Simulation summary

Rh(Me-amd)(CO)₂/purge/O₂/purge/CH₃OH/purge sequence for thermal ALD of Rh on Rh(111), doses: 10 Pa for 2 s then 100 Pa for 10 s then 100 Pa for 10 s, with 5 s purges, Me-amd: N,N'-dimethylacetamidinate; a mean-field microkinetic model on r2SCAN+rVV10//rev-vdW-DF2 (worse than guessing on published processes) (remark: this model missed its lab check; the model has no sink for the precursor's carbon, so any that stays limits growth; no sign that the precursor is stable; the slab's lower magnetic state isn't used; near this end, the cycles swing, perhaps falsely, and their mean is taken); ALD window upper limit (scan range 50–400 °C) 300 °C
Ru(CH₂CHCH₂)₂(cod)/N₂H₄ thermal ALD process for Ru on Ru(0001), doses: 10 Pa for 2 s then 100 Pa for 10 s, with 5 s purges, cod: 1,5-cyclooctadiene; a mean-field microkinetic model on rev-vdW-DF2 (worse than guessing on published processes) (remark: this model missed its lab check; the model has no sink for the precursor's carbon, so any that stays limits growth; no sign that the precursor is stable; rests on which adsorbates are assumed to crowd each other; the precursor may go on decomposing, so the real window may end far lower; the film may be impure); ALD window upper limit (scan range 50–400 °C) 400 °C
Ir thermal ALD (CpIr(C2H4)2/purge/NH₃/purge) on Ir(211), doses: 10 Pa for 2 s then 100 Pa for 10 s, with 5 s purges; a mean-field microkinetic model on RPBE//rev-vdW-DF2 (worse than guessing on published processes) (remark: this model missed its lab check; every site acts as a step edge in the model; the precursor already loosens a ligand as it lands; the model has no sink for the precursor's carbon, so any that stays limits growth; no sign that the precursor is stable); ALD window upper limit (scan range 50–400 °C) 400 °C